Computed values

Task: estimate the r2SCAN+rVV10 result for a Cl atom (in Cl3V; bonded to V) of the adsorbed product of the step O-H* + VCl4 → O-VCl3* + HCl on α-cristobalite SiO$_2$(101) slab with single (Q3) silanols at a coverage of 4.9 nm⁻² (coverage 0.61 per nm²) (remark: the product may have lower forms).
Answer: bond length Cl-V 2.19 Å and height above the adsorbate-free surface's top heavy atom 2.4 Å